Computed values

Crystal	Symmetry	System	Method	Remark	Result
ordered Al0.25Ga0.75O	C2	-	r2SCANh	-	calculated E_gap 3.51 eV
In6WO12	R-3	ε_[0001] = -3.6%, uniaxial	SevenNet-0 (machine-learned potential)	-	total energy per atom referenced to zero strain 9.015 meV atom⁻¹; uniaxial stress σ (positive in tension) -6.317 GPa
Ta2NbVN4	Pmm2	-	PET-OMat-S (machine-learned potential)	without LO-TO splitting	maximum zone-center phonon frequency (no LO-TO splitting) 670 1/cm
PbGeSi	P-1	-	DFT-r2SCAN	-	average DOS within approximately ±0.4 eV of the Fermi level 0.108 states/eV per atom; highest Γ-point phonon frequency of the simulation cell 412.2 1/cm
Tl2SnZn2Te4	C2/m	-	DFT-r2SCAN	without LO-TO splitting	maximum zone-center phonon frequency (no LO-TO splitting) 179 1/cm
ordered Cd0.4Zn0.6S0.2Se0.8	R3m	(11-20) plane strained biaxially by -4.5%	HISS	-	cell volume per atom 23.1 Å³/atom
ScTaB2	Amm2	-	DFT-PBEsol	-	calculated E_gap 0.00 eV
TiIrPt2	P4/mmm	-	HSE12s	-	calculated E_gap 0.00 eV